DFT results

AgScCr2O8 (#119) by r²SCAN → square root of the per-axis mean-square displacement (MSD) of Ag at 0 K 0.042 Å, square root of the per-axis mean-square displacement (MSD) of Sc at 0 K 0.047 Å, square root of the per-axis mean-square displacement (MSD) of Cr at 0 K 0.040 Å, square root of the per-axis mean-square displacement (MSD) of O at 0 K 0.066 Å
(NH4)2C2O4·H2O (#18) by r2SCAN+rVV10 → square root of the per-axis mean-square displacement (MSD) of C at 0 K 0.061 Å, square root of the per-axis mean-square displacement (MSD) of H at 0 K 0.137 Å, square root of the per-axis mean-square displacement (MSD) of O at 0 K 0.075 Å, square root of the per-axis mean-square displacement (MSD) of N at 0 K 0.074 Å
ZnInGaTe2Se2 (#1) by r2SCAN+rVV10 → square root of the per-axis mean-square displacement (MSD) of Zn at 0 K 0.050 Å, square root of the per-axis mean-square displacement (MSD) of In at 0 K 0.042 Å, square root of the per-axis mean-square displacement (MSD) of Ga at 0 K 0.046 Å, square root of the per-axis mean-square displacement (MSD) of Te at 0 K 0.041 Å, square root of the per-axis mean-square displacement (MSD) of Se at 0 K 0.045 Å
Mg3Ga2Se6 (R3) by r2SCAN+rVV10 → square root of the per-axis mean-square displacement (MSD) of Mg at 0 K 0.061 Å, square root of the per-axis mean-square displacement (MSD) of Ga at 0 K 0.046 Å, square root of the per-axis mean-square displacement (MSD) of Se at 0 K 0.046 Å
CsXeF7 (P213) by r²SCAN → square root of the per-axis mean-square displacement (MSD) of Cs at 0 K 0.053 Å, square root of the per-axis mean-square displacement (MSD) of Xe at 0 K 0.043 Å, square root of the per-axis mean-square displacement (MSD) of F at 0 K 0.079 Å
CrSe2 (R3m) by r2SCAN+rVV10 → square root of the per-axis mean-square displacement (MSD) of Cr at 0 K 0.041 Å, square root of the per-axis mean-square displacement (MSD) of Se at 0 K 0.041 Å
ZrVSi2O7 (C2) by r2SCAN+U → square root of the per-axis mean-square displacement (MSD) of Zr at 0 K 0.033 Å, square root of the per-axis mean-square displacement (MSD) of V at 0 K 0.041 Å, square root of the per-axis mean-square displacement (MSD) of Si at 0 K 0.040 Å, square root of the per-axis mean-square displacement (MSD) of O at 0 K 0.057 Å
Cu2ZnSiTe2S2 (#5) by r²SCAN → square root of the per-axis mean-square displacement (MSD) of Cu at 0 K 0.052 Å, square root of the per-axis mean-square displacement (MSD) of Zn at 0 K 0.049 Å, square root of the per-axis mean-square displacement (MSD) of Si at 0 K 0.049 Å, square root of the per-axis mean-square displacement (MSD) of Te at 0 K 0.038 Å, square root of the per-axis mean-square displacement (MSD) of S at 0 K 0.050 Å